{"compound": "α-Ga2O3", "space_group": "R-3c", "system": "H on O's site, charge +1, no free-carrier scattering, 1e20 defects/cm³, averaged over directions", "method": "HSE06 (partly with r2SCAN force constants) + T-matrix and Boltzmann transport", "remark": "the same calculation in r2SCAN missed its lab check on dopants that give free carriers; the defect's scattering is probably a little low", "lattice thermal conductivity κ_L at room temperature including only the force-constant perturbation of the defect [W/(m·K)]": 13.6}
{"compound": "diamond cubic silicon", "system": "Sb-Si pair (Sb_Si–Siᵢ), charge 0, spin 1/2, about Cs symmetry, nucleus: Si with 4 Si at 2.33 to 2.40 Å, 3.21 Å from the atom with the most spin, mean of 2 alike", "method": "hybrid DFT (HSE06)", "net spin within the atom's Voronoi cell [electrons]": 0.020, "s-projected spin magnetization within the atom's PAW sphere [electrons]": 0.003, "p-projected spin magnetization within the atom's PAW sphere [electrons]": 0.001, "d-orbital spin population in the atom's PAW sphere [electrons]": 0.003}